According to DFT (r2SCAN), Ga5Ni3Hf2 [No. 36] has an average QTAIM charge of Hf of 1.60 e, an average QTAIM charge of Ni of -0.89 e and an average QTAIM charge of Ga of -0.11 e.

At the r2SCAN+U+rVV10 level, MnRb3Cs3Cl8 [No. 166] shows a Cs 5p electron count per atom (filled states) of 6.0, an occupied Cs 5p band center relative to the valence band maximum of -6.91 eV, a Rb 4p electron count per atom (filled states) of 6.0, an occupied Rb 4p band center relative to the valence band maximum of -9.25 eV, a Mn 3d electron count per atom (filled states) of 5.2 and an occupied Mn 3d band center relative to the valence band maximum of -2.42 eV.

According to r2SCAN shifted to the HSE06 gap, YTlO3 [No. 148] has a photon energy at which the direct absorption coefficient reaches 1 μm⁻¹ of 3.21 eV, a calculated absorption threshold measured from the band-gap energy of 0.28 eV, a photon energy at which the direct absorption coefficient reaches 10 μm⁻¹ of 3.79 eV, a direct contribution to the absorption coefficient at 589 nm of 0.00 per μm and an ideal solar cell efficiency for a 0.5 μm thick absorber with direct absorption only of 2.4 %.

According to DFT (r2SCAN), Na4GeO4 [P-1] has a B/G ratio of 1.90, a longitudinal wave velocity of 5.72 km/s, a transverse sound velocity of 3.18 km/s, an average acoustic velocity of 3.54 km/s, a Debye temperature of 444 K and a minimum lattice thermal conductivity κ_min of 1.2 W m-1 K-1.